NiPS4 in C2/m | rVV10 | magnetic moment: 0.15 μB per atom
TaCrMoC3 in P3m1 | DFT (r2SCAN) | magnetic moment: 0.37 μB per atom
TaCrN2 in Imm2, on the lattice of TaWN2 | DFT-PBE | magnetic moment: 0.23 μB per atom
manganese(II) telluride (MnTe) in P63/mmc, no. 194 | SCAN (remark: not the ground state; doubtful: it relaxed to a cell whose proportions differ from the given one's by over 8%) | magnetic moment: 2.47 μB per atom
CaFe2Al2O7 in R-3c | DFT (r2SCAN) | magnetic moment: 0.00 μB per atom
Al1 Bi2 Fe1 O6 in R3, no. 146 | AM05 | magnetic moment: 0.50 μB per atom
Fe4Co3Ni in Cmmm, +4.5% shear strain between [100] and [010] | DFT-PBEsol | magnetic moment: 2.09 μB per atom
Mn2SeTe in C222, +2% uniaxial strain along [001] | DFT-PBEsol | magnetic moment: 0.00 μB per atom